First-principles data

With r²SCAN+D3(BJ), we obtain for a neutral Mo monovacancy (site 1 of 2) in ordered W0.5Mo0.5S1.75Te0.25 [P3m1, trigonal] (36-atom cell) a mean outward shift of the defect site's first shell of neighbours of 0.024 Å and a largest shift of a host atom of 0.336 Å. With PBEsol, we obtain for a neutral Si monovacancy (site 3 of 6) in ordered TiTa0.5Nb0.5Si4 [Cm, monoclinic] (24-atom cell) a mean outward shift of the defect site's first shell of neighbours of -0.018 Å and a largest shift of a host atom of 0.130 Å. Calculations on a neutral Sb monovacancy in InSbSeTe2 [R3m, rhombohedral] (35-atom cell) with PBE+D3(BJ) yield a mean outward shift of the defect site's first shell of neighbours of 0.002 Å and a largest shift of a host atom of 0.138 Å. With PBEsol, we obtain for a neutral S monovacancy (site 2 of 3) in ordered ZnS0.6Se0.4 [Cm, monoclinic] (30-atom cell) a mean outward shift of the defect site's first shell of neighbours of -0.229 Å and a largest shift of a host atom of 0.520 Å. Calculations on a neutral Ti monovacancy in ordered Sr0.5Ca0.5TiO3 [I-42m, tetragonal] (40-atom cell) with r2SCAN yield a mean outward shift of the defect site's first shell of neighbours of 0.087 Å and a largest shift of a host atom of 0.224 Å. Calculations on a neutral S monovacancy (site 4 of 4) in SnW2NbS8 [P-6m2, hexagonal] (36-atom cell) with rev-vdW-DF2 (remark: doubtful: the cells may differ in a second way, such as a distortion that only some of them made, so their differences needn't come from the stated change) yield a mean outward shift of the defect site's first shell of neighbours of -0.121 Å and a largest shift of a host atom of 1.740 Å. With PBEsol, we obtain for a neutral Ga monovacancy (site 1 of 3) in ordered Ga0.6Al0.4As0.8Sb0.2 [R3m, rhombohedral] (30-atom cell) a mean outward shift of the defect site's first shell of neighbours of -0.389 Å and a largest shift of a host atom of 0.440 Å. With r2SCAN, we obtain for a neutral Sc vacancy (site 1 of 4) in Sc8InGaAl2N12 [P-1] (24-atom cell) a mean outward shift of the defect site's first shell of neighbours of 0.112 Å and a largest shift of a host atom of 0.150 Å.